Calculated properties

| crystal | space group | system | method | remark | average Fermi velocity [×10⁵ m/s] |
|---|---|---|---|---|---|
| β′-AgMg | - | r2SCAN-optimized geometry | hybrid DFT (HSE06) | - | 15.3 |
| triclinic Bi2Rh | - | r²SCAN geometry, a < b < c setting | DFT (r2SCAN) | without dispersion, so weakly bound layers or chains may lie too far apart | 5.08 |
| Cu2LiP2 | I4/mmm | r2SCAN-optimized geometry | hybrid DFT (HSE06) | - | 9.89 |
| BNbNi | Cmcm | after r2SCAN structural relaxation, unit cell with c < a < b | r2SCAN with spin–orbit coupling | - | 3.72 |